Calculated properties

ferroelectric orthorhombic hafnia, Al-on-Hf substitution paired with an O monovacancy, charge 0, spin 1/2, on the O site with 4 Hf at a mean 2.18 Å, about C1 symmetry, nucleus: O with 3 Hf at 2.04 to 2.15 Å, 5.09 Å from the atom with the most spin
functional: HSE06
remark: the electron may be partly the host's own
¹⁷O hyperfine coupling (A_xx + A_yy + A_zz)/3: -9.85 MHz
¹⁷O dipolar hyperfine coupling T (A∥ = a_iso + 2T): -1.73 MHz
¹⁷O quadrupole coupling constant: 2.10 MHz
quadrupole asymmetry parameter: 0.28
atomic spin population (Voronoi partitioning): 0.012 electrons
local s-channel spin population (PAW-sphere projection): 0.001 electrons

alpha-Al2O3 (R-3c), Cl on O's site next to F on O's site, charge +1, spin 1/2, about C1 symmetry, nucleus: O with 4 Al at 1.87 to 1.99 Å, 3.9 Å from the atom with the most spin
functional: DD-PBE0 on HSE06 geometries
remark: this charge is never the stable one
¹⁷O hyperfine coupling (A_xx + A_yy + A_zz)/3: -33.6 MHz
¹⁷O dipolar hyperfine coupling T (A∥ = a_iso + 2T): -2.44 MHz
atomic spin population (Voronoi partitioning): 0.022 electrons